We ran r²SCAN on Hg substituting for Zn in Sr5Mg4Zn (P4/mmm) (1 in 4) and found that its lattice parameter a is 4.049 Å, its c-axis lattice parameter is 21.50 Å, its mean dopant-site bond length (CN = 8) is 3.435 Å and its change in average atomic volume is 0.297 %. We ran GGA-PBEsol on a neutral vacancy on the W sublattice in Nb2Si6W (C222) (36-atom supercell, referenced to the pure elements) and found that its energy of formation is 3.1 eV. When Ca2Ga3Pd4Sb (P-4m2) is calculated with rev-vdW-DF2, the electronic density of states near the Fermi level (within about 0.4 eV) is 0.469 states/eV per atom. When F6LaNaRb2 (I4/m) is calculated with PET-MAD-S 1.6 (machine-learned potential), the volume is 19 Å3/atom. When a neutral vacancy on the N sublattice in CNNbTa (P63mc) (32-atom supercell, referenced to the pure elements) is calculated with TM (remark: doubtful: it includes the strain energy of another functional's geometry), the energy of formation is 2.6 eV. We ran r²SCAN on the (110) face of Al4Ni3Ru (P4/mmm) (6.2-Å-thick slab) and found that its electronic density of states near the Fermi level (within about 0.2 eV) is 0.427 states/eV per atom. When the (100) face of MnScSi (P4/nmm) (7.5-Å-thick slab) is calculated with PBEsol+DMFT, the largest lasting magnetic moment of any d shell in the paramagnetic regime is 2.823 Bohr magnetons and the maximum instantaneous local moment of a d shell is 3.128 Bohr magnetons. When As4Ga3In4P3 (Cm) is calculated with HSE, the calculated maximum gap around the Fermi energy is 0.701 eV and the calculated gap between the highest occupied and lowest unoccupied levels is 0.701 eV. We ran GGA-PBEsol on CaIr2ScTa (I-4m2) and found that its calculated VBM–CBM gap is 0.0 eV. We ran r²SCAN on Mo3Nb3Pt2 (R32) (remark: doubtful) and found that its electronic density of states near the Fermi level (within about 0.4 eV) is 1.049 states/eV per atom. When the (110) face of Fe6Ni2PdPt (P4mm) (5.6-Å-thick slab) is calculated with GGA-PBEsol (remark: doubtful), the spin polarisation in the vicinity of the Fermi level is -59.12 %. We ran DFT-LDA on the (10-10) surface of Mg2FeGa3 (P63/mmc) (9.0 Å film) and found that its electronic density of states near the Fermi level (within about 0.2 eV) is 0.508 states/eV per atom, its spin polarisation in the vicinity of the Fermi level is -20.59 % and its maximum local spin moment is 1.301 Bohr magnetons. When Ir5V (Cmmm) is calculated with MACE-MPA-0 (machine-learned potential) (remark: without LO-TO splitting), the ω_max(Γ) is 208 1/cm. When a neutral Sc interstitial in As3Sb2Sc6Te (C2/m) (simulation box of 36 atoms) is calculated with HSE12s, the electronic density of states near the Fermi level (within about 0.4 eV) is 0.342 states/eV per atom. We ran SCAN+rVV10 on the (111) surface of Cs2CeI6 (Fm-3m) (20.3 Å film) and found that its electron affinity is 5.1 eV. When MgPt2 (I41/amd) is calculated with r²SCAN, the lattice parameter a is 3.911 Å and the c-axis lattice parameter is 24.10 Å.